Formula	Symmetry	Case	Functional	Remark	Highest zone-center phonon frequency [cm⁻¹]
AuHfTi2	#123	lattice fixed to that of HfZr2Au	HISS	without LO-TO splitting	190
PSi2Ti3Zr3	#189	-	PBEsol	without LO-TO splitting	414